{"formula": "orthorhombic Hf₂ZrN", "sg": "Pnna, orthorhombic", "case": "neutral Zr interstitial (Zrᵢ), 32-atom cell, μi = μi(pure element)", "xc": "DFT-PBEsol", "E_form [eV]": 4.3}
{"formula": "monoclinic In₃GaAl₂P₆", "sg": "Cm, monoclinic", "case": "neutral P vacancy defect (Vac_P) (site 2 of 6), 36-atom cell, μi = μi(pure element)", "xc": "DFT-r2SCAN", "E_form [eV]": 3.5}
{"formula": "triclinic YRuAl₁₁", "sg": "P1̄, triclinic", "case": "neutral interstitial N atom (Nᵢ), 26-atom cell, μi = μi(pure element)", "xc": "r²SCAN+SOC", "remark": "doubtful: it includes the strain energy of another functional's geometry", "E_form [eV]": -2.0}
{"formula": "orthorhombic K₂Ag₂TiSe₄", "sg": "C222, orthorhombic", "case": "neutral Ti vacancy defect (Vac_Ti), 36-atom cell, μi = μi(pure element)", "xc": "DFT-HSE06", "remark": "doubtful: it includes the strain energy of another functional's geometry", "E_form [eV]": 7.7}
{"formula": "orthorhombic Pt₂Pd₄B", "sg": "Fddd, orthorhombic", "case": "neutral Pd vacancy defect (Vac_Pd), 28-atom cell, μi = μi(pure element)", "xc": "DFT-r2SCAN", "E_form [eV]": 1.2}
{"formula": "CePd2Ge2", "sg": "I4/mmm", "case": "neutral Ce vacancy, 25-atom cell, from the pure elements", "xc": "DFT-PBEsol", "E_form [eV]": 4.2}
{"formula": "trigonal Cd₂HgTe₃", "sg": "P3m1, trigonal", "case": "neutral interstitial H atom (Hᵢ), 36-atom cell, μi = μi(pure element)", "xc": "vdW-DF3-opt2", "remark": "doubtful: it includes the strain energy of another functional's geometry", "E_form [eV]": 1.3}
{"formula": "monoclinic ordered Ge₀.₁₂₅Si₀.₈₇₅", "sg": "C2/m, monoclinic", "case": "neutral Si interstitial (Siᵢ), 48-site supercell, μ_Ge at the Ge-rich limit", "xc": "PET-MAD-S 1.6 (machine-learned potential)", "E_form [eV]": 4.0}
{"formula": "trigonal Ga₃BN₂P₂", "sg": "P3m1, trigonal", "case": "neutral Ga vacancy defect (Vac_Ga) (site 2 of 3), 32-atom cell, μi = μi(pure element)", "xc": "DFT-r2SCAN", "E_form [eV]": 1.0}
{"formula": "rhombohedral KOsF₆", "sg": "R3̄, rhombohedral", "case": "neutral F vacancy defect (Vac_F), 24-atom cell, μi = μi(pure element)", "xc": "BEEF-vdW", "E_form [eV]": 4.2}
{"formula": "monoclinic Cd₃Zn₂SSe₄", "sg": "Cm, monoclinic", "case": "neutral Se interstitial (Seᵢ), 30-atom cell, μi = μi(pure element)", "xc": "DFT (LDA)", "remark": "doubtful: it includes the strain energy of another functional's geometry", "E_form [eV]": 1.3}
{"formula": "cubic perovskite SrFeO₃", "case": "neutral Sr vacancy defect (Vac_Sr), 35-atom cell, μi = μi(pure element)", "xc": "DFT-r2SCAN", "E_form [eV]": 8.9}